Computed values

monoclinic AuAsSe in P21/c by r2SCAN+rVV10 -> ratio of bulk modulus to shear modulus 2.20, longitudinal sound velocity 2.79 km s⁻¹, transverse elastic wave velocity v_t 1.48 km s⁻¹, average speed of sound 1.66 km s⁻¹, θ_D 172 K, minimum lattice thermal conductivity κ_min 0.39 W/m-K
tetragonal Sr2Pd4Ge3As in P-4m2 by r2SCAN meta-GGA (remark: metallic, and in good metals electrons carry most of the heat) -> ratio of bulk modulus to shear modulus 3.15, longitudinal sound velocity 4.22 km s⁻¹, transverse elastic wave velocity v_t 1.99 km s⁻¹, average speed of sound 2.24 km s⁻¹, θ_D 246 K, minimum lattice thermal conductivity κ_min 0.62 W/m-K
orthorhombic NaCdAsO4 in Pnma by r2SCAN meta-GGA -> ratio of bulk modulus to shear modulus 2.40, longitudinal sound velocity 5.13 km s⁻¹, transverse elastic wave velocity v_t 2.65 km s⁻¹, average speed of sound 2.97 km s⁻¹, θ_D 370 K, minimum lattice thermal conductivity κ_min 1.0 W/m-K
tetragonal Mg4MnTe4S in I-4 by r2SCAN+rVV10 -> ratio of bulk modulus to shear modulus 3.07, longitudinal sound velocity 4.05 km s⁻¹, transverse elastic wave velocity v_t 1.93 km s⁻¹, average speed of sound 2.17 km s⁻¹, θ_D 207 K, minimum lattice thermal conductivity κ_min 0.45 W/m-K
HfRh2Si2 in I4/mmm by r2SCAN meta-GGA (remark: metallic, and in good metals electrons carry most of the heat) -> ratio of bulk modulus to shear modulus 2.12, longitudinal sound velocity 5.93 km s⁻¹, transverse elastic wave velocity v_t 3.19 km s⁻¹, average speed of sound 3.56 km s⁻¹, θ_D 429 K, minimum lattice thermal conductivity κ_min 1.1 W/m-K
orthorhombic titanium tin antimonide TiSnSb in Fddd by r2SCAN meta-GGA (remark: metallic, and in good metals electrons carry most of the heat) -> ratio of bulk modulus to shear modulus 1.70, longitudinal sound velocity 4.70 km s⁻¹, transverse elastic wave velocity v_t 2.70 km s⁻¹, average speed of sound 3.00 km s⁻¹, θ_D 320 K, minimum lattice thermal conductivity κ_min 0.72 W/m-K
hexagonal zirconium copper aluminum silicide Zr3CuAl3Si2 in P-62m by r2SCAN meta-GGA (remark: metallic, and in good metals electrons carry most of the heat) -> ratio of bulk modulus to shear modulus 1.67, longitudinal sound velocity 6.80 km s⁻¹, transverse elastic wave velocity v_t 3.93 km s⁻¹, average speed of sound 4.36 km s⁻¹, θ_D 509 K, minimum lattice thermal conductivity κ_min 1.3 W/m-K
CoNi2Cu in R3m by r2SCAN meta-GGA (remark: metallic, and in good metals electrons carry most of the heat) -> ratio of bulk modulus to shear modulus 2.41, longitudinal sound velocity 5.86 km s⁻¹, transverse elastic wave velocity v_t 3.03 km s⁻¹, average speed of sound 3.39 km s⁻¹, θ_D 457 K, minimum lattice thermal conductivity κ_min 1.4 W/m-K
tetragonal intermetallic Sc3Rh2Al in P4/mmm by r2SCAN meta-GGA (remark: metallic, and in good metals electrons carry most of the heat) -> ratio of bulk modulus to shear modulus 2.39, longitudinal sound velocity 5.58 km s⁻¹, transverse elastic wave velocity v_t 2.89 km s⁻¹, average speed of sound 3.24 km s⁻¹, θ_D 371 K, minimum lattice thermal conductivity κ_min 0.94 W/m-K
tetragonal chromium palladium selenide CrPd5Se in P4/mmm by r2SCAN meta-GGA (remark: metallic, and in good metals electrons carry most of the heat) -> ratio of bulk modulus to shear modulus 3.21, longitudinal sound velocity 4.60 km s⁻¹, transverse elastic wave velocity v_t 2.16 km s⁻¹, average speed of sound 2.43 km s⁻¹, θ_D 288 K, minimum lattice thermal conductivity κ_min 0.78 W/m-K
BaZrSi3O9 in P-6c2 by r2SCAN meta-GGA -> ratio of bulk modulus to shear modulus 2.14, longitudinal sound velocity 6.85 km s⁻¹, transverse elastic wave velocity v_t 3.67 km s⁻¹, average speed of sound 4.10 km s⁻¹, θ_D 503 K, minimum lattice thermal conductivity κ_min 1.3 W/m-K
Zr3NiIr2Ga3 in P-62m by r2SCAN meta-GGA (remark: metallic, and in good metals electrons carry most of the heat) -> ratio of bulk modulus to shear modulus 2.45, longitudinal sound velocity 5.03 km s⁻¹, transverse elastic wave velocity v_t 2.59 km s⁻¹, average speed of sound 2.90 km s⁻¹, θ_D 338 K, minimum lattice thermal conductivity κ_min 0.87 W/m-K